DFT results

## Zr3Ni2Ru [P4/mmm, #123]
r²SCAN results
minimum Zr–Ni interatomic distance: 2.72 Å
minimum Zr–Ru interatomic distance: 2.81 Å